According to MACE-MPA-0+D3(BJ) (machine-learned potential), Bi4Se3SCl4 in Pm has a V/N of 27.5 Å³/atom. According to DFT-PBEsol, CoPtAgAl(110) surface in F-43m, #216 (thickness t = 6.4 Å) has a surface energy per unit area of 1.56 J m⁻². At the DFT-r2SCAN level, Ca₂Zn₂S₃Se(11-20) surface in P3m1, #156 (thickness t = 6.3 Å) (remark: doubtful: it includes the strain energy of another functional's geometry) shows a surface energy per unit area of 0.41 J m⁻². According to DFT (LDA), TaVMoWO₁₁ in R3m, #160 has an enthalpy of formation of -2.54 eV per atom. According to PBEsol+D3(BJ)-ATM+SOC, a two-dimensional structure of 3R-WS₂ (2 ML) has a cleaving energy of 0.74 J m⁻². At the PBE0@PBE level, InGa₃P₄(010) surface in Cm, #8 (thickness t = 9.8 Å) shows a computed Eg (direct) of 2.766 eV. According to PET-MAD-S 1.6 (machine-learned potential), a Sb atom occupying a Se lattice site (site 1 of 3) in SnPtSSe₃ in P3m1, #156 (sublattice concentration 1/12) (remark: doubtful: it includes the strain energy of another functional's geometry) has a substitution energy of 0.58 eV. According to r²SCAN+rVV10, Ti4CrFe2Ni in R3m (remark: doubtful: it includes the strain energy of another functional's geometry) has an enthalpy of formation of -0.16 eV per atom. At the PBE0@PBE level, BaGa₂As₂(010) surface in P2₁/c, #14 (thickness t = 10.1 Å) shows a computed bandgap energy of 1.70 eV. According to DFT-PBEsol, InGaAlAs₃ in P3m1, #156 has a computed Eg (direct) of 0.162 eV. At the DFT-PBEsol level, Ga₂AlAs₃(11-20) surface in P3m1, #156 (thickness t = 6.0 Å) shows a valence band maximum below the vacuum level of 5.15 eV. According to DFT-PBEsol, GeSiN2O in Cm has an average bond length from Si to its 4 closest atoms of 1.709 angstrom.